Simulation summary

metal-ferroelectric-metal stack of (001)-oriented P4mm PbTiO3 and Rh(001) electrodes at zero bias, 16 cation planes thick, ending in TiO2 below and PbO above, fcc Rh strained to fit the film, abrupt single-domain model, polarized away from the top interface, planes counted from the interface that the polarization points away from
functional: r²SCAN+rVV10
remark: not checked against measurements
electronic density of states D(EF) in cation layer 13: 0.0035 per eV per cation
electronic density of states D(EF) in cation layer 14: 0.35 per eV per cation
electronic density of states D(EF) in cation layer 15: 0.028 per eV per cation
electronic density of states D(EF) in cation layer 16: 0.14 per eV per cation

hafnon (HfSiO4), titanium–lanthanum defect pair (TiHf–LaHf), global-minimum configuration found for each charge state
functional: r²SCAN
remark: not checked against measurements
charge-state -1 relaxation volume, Fermi level pinned to the valence band edge: 12.1 Å³
relaxation volume for q = -1, EF at the CBM: 8.1 Å³
rate of change of the formation energy with equibiaxial tensile strain in (001), charge -1, Fermi level at the top of the valence band: -214 meV/%
strain derivative of the defect formation energy for uniaxial stress along [100] (tensile strain positive), charge state -1, EF at the VBM, minimum over defect orientations: -102 meV/%
max. dE_f/dε over orientations (uniaxial stress ∥ [100], tensile ε > 0, q = -1, EF = E_VBM): -101 meV/%

interstitial H in amorphous In-Ga-Zn oxide (In:Ga:Zn = 1:4:1), 174-atom sample no. 2
functional: HISS + transition-state theory with r²SCAN prefactors
remark: a learned potential made the glass; the activation energy is too high, to judge by measurements
trap-limited defect diffusivity at 100 °C as log10(D in cm²/s), EF at the CBM, trapping in charge state -1: -26.3

bare copper (111) substrate, gain peak (mostly the antisymmetric deformation of CH3 bonded to N) in the infrared difference spectrum (after less before, reacting groups only, field normal to the surface, 20 cm-1 line width) of the step SiMe3(NMe2) → SiMe3* + NMe2*, in-plane cell area of 0.9 nm²
functional: r²SCAN+rVV10
remark: such values missed their lab check in r2SCAN+rVV10; the product may have lower forms
harm. freq.: 1485 cm^-1

amorphous InGaZnO_x (In/Ga/Zn molar ratio 10/1/1), O atom (bonded to 4 In at 2.11 to 2.42 Å), sample 6, generated by quenching, no defect introduced
functional: LAK on r²SCAN geometries
remark: such values missed their lab check; a learned potential made the glass
electric quadrupole coupling constant C_Q of the O-17 nucleus: -2.14 MHz

a-Al2O3-coated a-InGaZn4O7, Zn atom (bonded to 1 N at 1.88 Å and 2 O at 1.96 to 2.11 Å; bonded to the added N; 2.8 Å into the amorphous InGaZn4O7 from the interface) at an O vacancy with added N (charge -1; 2.1 Å into the amorphous InGaZn4O7 from the interface) in a stack
functional: HSE06 ΔSCF
remark: atoms' shifts narrowly missed their lab check; one small model of the interface
Zn 2p core-electron binding energy shift (ΔCEBE), zeroed at the interior average of the amorphous InGaZn4O7 film without the defect: -0.48 eV

alpha-quartz SiO2, substitutional technetium on the silicon site (TcSi), net magnetization 3 μB (q = -2), 4 μB (q = -3), metastable geometry for q = -2
functional: DD-r²SCAN
remark: an unsure charge correction; such values missed their lab check
emission linewidth at 0 K for hole capture by the -3 charge state: 0.62 eV

silicon dangling bond back-bonded to three N atoms with an S atom added, near the interface of Si3N4 on the polar faces of GaN, a-Si3N4/GaN(000-1) N-face, interface 2, 1.0 Å into the a-Si3N4
functional: HSE06
remark: one site in one model; this method missed its lab check
Fermi contact coupling of 33S at the atom carrying the most spin, charge state 0: 38.9 MHz

F-43m phase of AlP with Ge-for-Al substitution at 6.25% of the Al positions (doping level 1.5×10²¹ cm⁻³), periodic dopants in charge state q = 0, undoped lattice parameters from r2SCAN, w/o SOC
functional: HSE06 on r²SCAN geometries
remark: not checked against measurements; unreliable, as the coarse k-mesh may polarize the carriers falsely
exchange splitting of the valence band maximum (minority minus majority spin): 0.016 eV
conduction band edge spin splitting (minority minus majority): 0.110 eV

4H-SiC (space group P63mc, hexagonal), carbon interstitial adjacent to substitutional vanadium on the silicon site, 4H polytype, charge 0, spin 1/2, on the quasi-cubic site of Si, about Cs symmetry, nucleus: Si with 4 C at 1.85 to 1.89 Å, 3.33 Å from the atom with the most spin, mean of 2 alike
functional: HSE06
remark: the isotropic part lacks core polarization
²⁹Si isotropic hyperfine coupling constant: -62.2 MHz
b(²⁹Si) (A∥ = a + 2b): -7.19 MHz

monoclinic HfO2, aluminum–aluminum defect pair (AlHf–AlHf), charge -1, spin 1/2, about C1 symmetry, nucleus: O with 1 Al at 1.95 Å and 2 Hf at 2.01 to 2.03 Å, 2.54 Å from the atom with the most spin
functional: r²SCAN on HSE06 geometries
remark: this charge is never the stable one
¹⁷O quadrupolar coupling constant CQ: -0.63 MHz
integrated spin magnetization in the atom's Voronoi volume: 0.041 electrons

gaseous Se(NEt2)(OH), name: (diethylamido)(hydroxo)selenium
functional: binary-encounter-Bethe (BEB) theory on G0W0 levels//ωB97X-D3(BJ)
remark: not checked against measurements
Maxwellian electron-impact ionization rate coefficient at Te = 2 eV: 6.7e-16 m³/s
Maxwellian electron-impact ionization rate coefficient at Te = 3 eV: 4.8e-15 m³/s
Maxwellian electron-impact ionization rate coefficient at Te = 5 eV: 2.9e-14 m³/s
Maxwellian electron-impact ionization rate coefficient at Te = 10 eV: 1.4e-13 m³/s